r2SCAN run on Cs₄CrAgAs₂ (space group #44) finished: theoretical density = 4.68 g cm⁻³, energy relative to competing phases = 55 meV/atom, crystal binding energy relative to isolated atoms = 2.23 eV atom⁻¹
r2SCAN+D4 run on (SClF₂)(AsF₆) (space group #4) finished: theoretical density = 2.87 g cm⁻³, energy relative to competing phases = 16 meV/atom
r2SCAN run on CsLiSO₃·2H₂O (space group #8) finished: theoretical density = 2.79 g cm⁻³, energy relative to competing phases = 44 meV/atom, crystal binding energy relative to isolated atoms = 3.87 eV atom⁻¹
r2SCAN run on MoGaSb (space group #129) finished: theoretical density = 8.92 g cm⁻³, crystal binding energy relative to isolated atoms = 3.82 eV atom⁻¹, electronic density of states at the Fermi level N(E_F) = 0.102 per eV per atom
r2SCAN run on Li6YScO6 (space group R3) finished: theoretical density = 3.14 g cm⁻³, crystal binding energy relative to isolated atoms = 5.10 eV atom⁻¹
r2SCAN run on CsCdI₃ (space group #62) finished: theoretical density = 4.90 g cm⁻³, energy relative to competing phases = 42 meV/atom, crystal binding energy relative to isolated atoms = 2.24 eV atom⁻¹
r2SCAN+U run on Ca₂Ni₅O₁₂ (space group #2) finished: theoretical density = 4.39 g cm⁻³
PBE run on hexagonal CsVCl₃ finished: theoretical density = 3.35 g cm⁻³, energy relative to competing phases = -50 meV/atom, crystal binding energy relative to isolated atoms = 3.70 eV atom⁻¹
r2SCAN run on CeZr4N5 (space group R-3m) finished: theoretical density = 7.51 g cm⁻³, crystal binding energy relative to isolated atoms = 6.98 eV atom⁻¹, electronic density of states at the Fermi level N(E_F) = 0.45 per eV per atom
PBE run on TiO2 (space group P6222) finished: theoretical density = 2.20 g cm⁻³, energy relative to competing phases = 39 meV/atom, crystal binding energy relative to isolated atoms = 6.86 eV atom⁻¹ [measured: TiO2 (phase not stated): cohesive energy 1913 kJ/mol (atomisation enthalpy at 298 K); TiO2 (rutile, P42/mnm): density 4.24 g/cm³ (specific gravity)]
r2SCAN+U run on GdScWO6 (space group P321) finished: theoretical density = 7.00 g cm⁻³, energy relative to competing phases = 86 meV/atom
PBE run on Mg₂Rh (space group #139) finished: theoretical density = 4.84 g cm⁻³, energy relative to competing phases = -23 meV/atom, crystal binding energy relative to isolated atoms = 3.31 eV atom⁻¹, electronic density of states at the Fermi level N(E_F) = 0.33 per eV per atom
r2SCAN run on EuYBrF₄ (space group #51) finished: theoretical density = 4.99 g cm⁻³, energy relative to competing phases = 84 meV/atom, crystal binding energy relative to isolated atoms = 5.48 eV atom⁻¹
PBE run on Li₃Sb (space group #225) finished: theoretical density = 3.37 g cm⁻³, energy relative to competing phases = -74 meV/atom, crystal binding energy relative to isolated atoms = 2.52 eV atom⁻¹ [measured: density 3.29 g/cm³ (β)]
r2SCAN run on PbSiF₆ (space group #166) finished: theoretical density = 6.01 g cm⁻³, crystal binding energy relative to isolated atoms = 4.75 eV atom⁻¹
rev-vdW-DF2 run on PNH₂I₂ (space group #8) finished: theoretical density = 3.39 g cm⁻³
r2SCAN run on tetragonal RbTaO₃ finished: theoretical density = 7.86 g cm⁻³, energy relative to competing phases = 21 meV/atom, crystal binding energy relative to isolated atoms = 6.28 eV atom⁻¹
r2SCAN run on Cs₂Hg₃Sn₂ (space group #199) finished: theoretical density = 6.11 g cm⁻³, energy relative to competing phases = 56 meV/atom, crystal binding energy relative to isolated atoms = 1.57 eV atom⁻¹
r2SCAN run on Pd₂Ta₄O₁₃ (space group #2) finished: theoretical density = 6.82 g cm⁻³, energy relative to competing phases = 162 meV/atom, crystal binding energy relative to isolated atoms = 6.30 eV atom⁻¹, electronic density of states at the Fermi level N(E_F) = 0.31 per eV per atom
r2SCAN+rVV10 run on TlAgHgSe₃ (space group #8) finished: theoretical density = 7.20 g cm⁻³, energy relative to competing phases = 34 meV/atom, crystal binding energy relative to isolated atoms = 2.61 eV atom⁻¹, electronic density of states at the Fermi level N(E_F) = 0.02 per eV per atom
r2SCAN+rVV10 run on Cs₂LiScCl₆ (space group #225) finished: theoretical density = 3.35 g cm⁻³, energy relative to competing phases = -21 meV/atom, crystal binding energy relative to isolated atoms = 3.99 eV atom⁻¹
r2SCAN+rVV10 run on RuI₂F₄ (space group #12) finished: theoretical density = 5.32 g cm⁻³, energy relative to competing phases = 37 meV/atom, crystal binding energy relative to isolated atoms = 3.23 eV atom⁻¹
r2SCAN run on LiBeRuO₄ (space group #62) finished: theoretical density = 4.76 g cm⁻³, crystal binding energy relative to isolated atoms = 5.14 eV atom⁻¹
r2SCAN run on YMnNi (space group #62) finished: theoretical density = 6.16 g cm⁻³, crystal binding energy relative to isolated atoms = 4.27 eV atom⁻¹, electronic density of states at the Fermi level N(E_F) = 0.74 per eV per atom